Computed values

hybrid DFT (HSE06) predicts that C13H9AlBCl6N (space group P-1) has a theoretical Eg^dir of 2.56 eV and a theoretical E_gap with SO coupling of 2.52 eV.
r2SCAN+U gives monoclinic BaCeCl₅ (space group C2/c) a ΔEf of -2.81 eV/atom.
DFT (r2SCAN) gives tetragonal Y₅Ru (space group P4/mmm) a resistivity–mean free path product along the worst axis of 56.6 ×10⁻¹⁶ Ω m².
r2SCAN+rVV10 gives hexagonal Mo₂Te₃Se (space group P6̄m2) an electron band mass of 0.68 m₀.
DFT (r2SCAN) predicts that monoclinic TaNbNiP (space group P2₁/m) has a Ni–P nearest-neighbor distance of 2.18 Å, a Nb–P nearest-neighbor distance of 2.57 Å and a Ta–Ni nearest-neighbor distance of 2.58 Å.
DFT (r2SCAN) predicts that YSc4Ag5 (space group P4/mmm) has a small-sphere absorption in water over the 400–700 nm range of 29 μm²/μm³ and a small-sphere absorption in water over the 700–1350 nm range of 9.7 μm²/μm³.
DFT (r2SCAN) gives orthorhombic Ti₂Pt₈Ge (space group Immm) a plasma frequency of 2.04 eV, a r.m.s. Fermi speed of 3.52 ×10⁵ m/s, a ρ0 × λ of 49.0 ×10⁻¹⁶ Ω m², a smallest principal plasma frequency of 1.87 eV, an ωp,max of 2.33 eV and a resistivity–mean free path product along the best axis of 34.3 ×10⁻¹⁶ Ω m².
r2SCAN+U+rVV10 shifted to the HSE06 gap predicts that triclinic Cs₂MoBrCl₆ (space group P1̄) has a theoretical optical absorption onset relative to Eg of 0.03 eV, a photon energy at which the direct absorption coefficient reaches 10 μm⁻¹ of 1.31 eV, a linear absorption coefficient (direct transitions, 589 nm) of 8.8 per μm and a photovoltaic efficiency limit of a 0.5 μm film from direct optical transitions of 31.2 %.
DFT (r2SCAN) predicts that Ti2V2Co (space group I4/mmm) has an imaginary dielectric function ε2 (interband only) at 3 eV of 19 and an imaginary dielectric function ε2 (interband only) at 5 eV of 8.9.
r2SCAN+rVV10 predicts that monoclinic Rb₂Tm₂PuS₆ (space group C2/m) has a V/N of 28.5 Å^3/atom.
r2SCAN+U predicts that monoclinic Pb₂V₃O₉ (space group Cc) has a separation of the two highest valence bands in the VBM spin channel of 0.00 eV.
r2SCAN+rVV10 predicts that monoclinic C₄H₆N₈S₂ (space group P2₁/c) has a n(C 2p) per atom summed over filled states of 2.7, a VBM-referenced center of mass of the occupied C 2p partial DOS of -5.21 eV, a n(H 1s) per atom summed over filled states of 0.6, a VBM-referenced center of mass of the occupied H 1s partial DOS of -5.08 eV, a n(N 2p) per atom summed over filled states of 3.1 and a VBM-referenced center of mass of the occupied N 2p partial DOS of -4.13 eV.
r2SCAN+rVV10 gives orthorhombic technetium tetrabromide (space group Pbca) a single-crystal elastic constant C11 of 49.4 GPa, a single-crystal elastic constant C12 of 6.7 GPa, a single-crystal elastic constant C13 of 9.9 GPa, a single-crystal elastic constant C22 of 25.9 GPa, a single-crystal elastic constant C23 of 5.8 GPa and a single-crystal elastic constant C33 of 29.6 GPa.
DFT (r2SCAN) gives monoclinic V₃Rh₄Ga (space group P2₁) a dNN(V–V) of 2.55 Å, a V–Rh nearest-neighbor distance of 2.57 Å, a Rh–Ga nearest-neighbor distance of 2.58 Å and a V–Ga nearest-neighbor distance of 2.60 Å.
DFT (r2SCAN) predicts that Ac3Mg2TcO9 (space group P-3m1) has a V/N of 12.8 Å^3/atom.
DFT (r2SCAN) gives monoclinic CaYAgS₃ (space group C2/m) a mean atoms-in-molecules (AIM) basin volume for Ag of 19.9 Å3, a mean atoms-in-molecules (AIM) basin volume for Ca of 14.1 Å3, a mean atoms-in-molecules (AIM) basin volume for Y of 14.2 Å3 and a mean atoms-in-molecules (AIM) basin volume for S of 28.1 Å3.
DFT (r2SCAN) predicts that tetragonal Co₃Rh₄ (space group I4/mmm) has a μ0M of 1.29 T and a spin polarization of the density of states at the Fermi level of -51 %.
DFT (r2SCAN) gives orthorhombic Y₃Ru (space group Cmcm) a theoretical electronic band gap of 0.00 eV.
r2SCAN+rVV10 gives tetragonal Ca₄YSe₅ (space group I4/mmm) a L* of 40, an a* value of 0.00, a CIELAB yellow-blue coordinate b* of -11 and a CIELAB chroma C* of 11.
DFT (r2SCAN) gives orthorhombic ZrIrAl (space group Amm2) a small-sphere absorption in water over the 400–700 nm range of 14 μm²/μm³ and a small-sphere absorption in water over the 700–1350 nm range of 4.5 μm²/μm³.
r2SCAN+rVV10 gives rhombohedral Rb₃Ac₃NpSe₈ (space group R3̄m) an average Bader charge of Rb of 0.81 e, an average Bader charge of Ac of 2.01 e, an average Bader charge of Np of 1.94 e and an average Bader charge of Se of -1.30 e.
r2SCAN+rVV10 shifted to the HSE06 gap gives SmBrClF (space group R3m) a no(589 nm) of 1.89 and a refractive index along the c axis at 589 nm of 1.86.
hybrid DFT (HSE06) predicts that orthorhombic calcium peroxide (space group Pna2₁) has a theoretical electronic band gap of 5.83 eV.
DFT (r2SCAN) predicts that tetragonal ScZr₂InC (space group P4/mmm) has an absorptive part ε2 of the interband dielectric function averaged from 800 to 2500 nm of 7.4.